SnTi3Ca4Si4O20 (P-1) was studied in r2SCAN, where its highest polar LO phonon frequency equals 1014 cm-1.
IrSc2O6 (P42/mnm) was studied in r²SCAN and HSE06, where its highest polar LO phonon frequency equals 780 cm-1.
Within r2SCAN, GaSc2F9 (P-3m1) is found to have a highest polar LO phonon frequency of 686 cm-1.
Ba3CoSb2O9 (P-3m1) was studied in r²SCAN+U and PBEsol+U, where its highest polar LO phonon frequency equals 711 cm-1.
CuAlSeS (I212121) was studied in r2SCAN, where its highest polar LO phonon frequency equals 454 cm-1.
Within r²SCAN+U and HSE06, Sc2TiVO6 (R3) is found to have a highest polar LO phonon frequency of 724 cm-1.
Within r²SCAN+U and HSE06, CoZrSbO6 (P42nm) is found to have a highest polar LO phonon frequency of 785 cm-1.
Within r2SCAN, ordered Sr0.5Ca0.5O (I41/amd) is found to have a highest polar LO phonon frequency of 527 cm-1.